Simulation summary

BaSrHgGe [Imma] / r2SCAN / energy of formation -0.61 eV/atom
cesium manganate [Pnma] / r2SCAN+U / energy of formation -1.71 eV/atom
α-silver gallium oxide / r2SCAN+rVV10 / energy of formation -1.46 eV/atom
C14 WBe2 [P63/mmc] / r2SCAN / energy of formation -0.32 eV/atom
ordered InSb0.5P0.5 [I-42d] / r2SCAN+rVV10 / energy of formation -0.26 eV/atom
V2Mo3O14 [P1] / r2SCAN+U / energy of formation -2.02 eV/atom
Ga2SbTe [P-3m1] / r2SCAN+rVV10 / energy of formation -0.27 eV/atom
CuPt2TiO7 [P2/m] / r2SCAN+U / energy of formation -1.39 eV/atom
WAlP2S [P-3m1] / rev-vdW-DF2 / energy of formation -0.64 eV/atom
lead fluorobromide [Pnma] / r2SCAN / energy of formation -1.85 eV/atom
CaBeAsP [P21/m] / r2SCAN / energy of formation -0.81 eV/atom
Li2In3Si2As [Imm2] / r2SCAN / energy of formation -0.24 eV/atom